DFT results

With r2SCAN, we obtain for Mg2Ni3Pt [P63/mmc] (remark: the magnetic order is undecided) a maximum magnetic moment on an individual atom of 0.46 μ_B, a saturation magnetic polarisation Js of 0.00 T, a magnitude of the spin polarization at the Fermi level of 0.00 % and an energy of the lowest non-ferromagnetic order relative to the ferromagnetic state of -4 meV per magnetic atom.
With r2SCAN, we obtain for Fe6GeSi [P-6m2] a maximum magnetic moment on an individual atom of 2.60 μ_B, a saturation magnetic polarisation Js of 1.82 T, a magnitude of the spin polarization at the Fermi level of 23 % and an energy of the lowest non-ferromagnetic order relative to the ferromagnetic state of 65.3 meV per magnetic atom.